{"compound": "Cu2SnGeO6", "space_group": "R3", "method": "DFT-PBE", "density of states at the Fermi energy [states/eV per atom]": 0.596, "spin polarisation near the Fermi level [%]": -100, "maximum spin magnetic moment on a single atom [μB]": 0.660}
{"compound": "FeIr3Sn4", "space_group": "R3", "system": "+2.4% biaxial strain in the (0001) plane", "method": "DFT-r2SCAN", "remark": "not the ground state", "density of states at the Fermi energy [states/eV per atom]": 0.467, "spin polarisation near the Fermi level [%]": -42.90, "maximum spin magnetic moment on a single atom [μB]": 2.307}
{"compound": "NiPdSi2", "space_group": "P21", "system": "at 8 GPa", "method": "DFT-PBEsol", "density of states at the Fermi energy [states/eV per atom]": 0.242}
{"compound": "NiZnGa2", "space_group": "P-3m1", "method": "optB86b-vdW", "density of states at the Fermi energy [states/eV per atom]": 0.519, "mean magnitude of the group velocity on the Fermi surface [10⁵ m/s]": 7.778}
{"compound": "CrFeZnTl", "space_group": "P4mm", "method": "PBE+rVV10L", "remark": "not the ground state", "density of states at the Fermi energy [states/eV per atom]": 0.555, "mean magnitude of the group velocity on the Fermi surface [10⁵ m/s]": 2.598, "spin polarisation near the Fermi level [%]": 12.64, "maximum spin magnetic moment on a single atom [μB]": 3.105}
{"compound": "CuZnInSb2", "space_group": "Pmmm", "method": "DFT-r2SCAN", "remark": "doubtful", "density of states at the Fermi energy [states/eV per atom]": 0.441}
{"compound": "SrHfBi2Sb4", "space_group": "P4/mmm", "system": "at 3 GPa", "method": "DFT-PBE", "remark": "doubtful: the k-mesh, or the interpolation on it, may be too coarse", "density of states at the Fermi energy [states/eV per atom]": 0.736}
{"compound": "VS2 (vanadium disulfide)", "space_group": "P-3m1", "system": "on the lattice of HfS2", "method": "PBE+D3(BJ)", "density of states at the Fermi energy [states/eV per atom]": 0.707, "mean magnitude of the group velocity on the Fermi surface [10⁵ m/s]": 1.307, "spin polarisation near the Fermi level [%]": 84.91, "maximum spin magnetic moment on a single atom [μB]": 1.219}
{"compound": "PtNiGeSi", "space_group": "P21", "system": "+2% biaxial strain in the (100) plane", "method": "WC", "density of states at the Fermi energy [states/eV per atom]": 0.436}
{"compound": "BiBPAs", "space_group": "R3m", "method": "PBE+D3", "density of states at the Fermi energy [states/eV per atom]": 0.360}
{"compound": "PbSiGe2", "space_group": "P3m1", "system": "+1.5% biaxial strain in the (0001) plane", "method": "DFT (LDA)", "density of states at the Fermi energy [states/eV per atom]": 0.259}
{"compound": "SrRuO3", "space_group": "Cmcm", "system": "at 10 GPa", "method": "DFT-PBEsol", "remark": "doubtful: the k-mesh, or the interpolation on it, may be too coarse", "density of states at the Fermi energy [states/eV per atom]": 0.402}